Computed values

When the reaction SiH3OCH(CH3)2* → SiH2OCH(CH3)2* + H* on Si-terminated C54-TiSi2(111) is calculated with r²SCAN+rVV10//rev-vdW-DF2 (remark: the same calculation in rev-vdW-DF2 missed its lab check), the activation barrier from the adsorbed reactant is 0.11 eV and the energy of the transition state relative to the gas-phase reactant is -0.64 eV.

We ran rev-vdW-DF2 on the reaction Ru(hfac)(CO)* → Ru(CO)* + hfac* on Ru(0001) (hfac: hexafluoroacetylacetonate) (remark: this method missed its lab check; the saddle has no imaginary mode on a rigid slab) and found that its activation barrier from the adsorbed reactant is 0.71 eV.

We ran RPBE//rev-vdW-DF2 on the reaction OH* → H* + O* on Mo(111) and found that its activation barrier from the adsorbed reactant is 1.01 eV.

When H2* dissociation to 2 H* on the Rh(111) surface covered with 2.5 EtCp per nm² (A = 1.57 nm²) is calculated with optB88-vdW//rev-vdW-DF2 (remark: the same calculation in rev-vdW-DF2 missed its lab check on clean surfaces' barriers; an adsorbed state may be short-lived; it may split as it lands), the activation barrier from the adsorbed reactant is 0.13 eV.

When the elementary step CNH2* + * → CNH* + H* on Ir(111) is calculated with optB88-vdW//rev-vdW-DF2 (remark: the same calculation in rev-vdW-DF2 missed its lab check), the activation barrier from the adsorbed reactant is 1.45 eV.

When the CH3C(C)C(CH)CH3* → CH3C(C)CCH3* + CH* step on ruthenium/silicon-terminated CsCl-type RuSi(110) is calculated with RPBE//rev-vdW-DF2, the activation barrier from the adsorbed reactant is 1.24 eV.